At the DFT (r2SCAN) level, SrPd12 [I4/mmm] shows an ε2^inter(0.5 eV) of 116, an ε2^inter(0.75 eV) of 57, an ε2^inter(1 eV) of 35, an ε2^inter(1.25 eV) of 33, an ε2^inter(1.5 eV) of 26 and an ε2^inter(2 eV) of 19. At the DFT (r2SCAN) level, Co4 Mn1 Zn2 [Cmmm, #65] shows an ε2^inter(0.5 eV) of 70, an ε2^inter(0.75 eV) of 41, an ε2^inter(1 eV) of 31, an ε2^inter(1.25 eV) of 26, an ε2^inter(1.5 eV) of 22 and an ε2^inter(2 eV) of 20.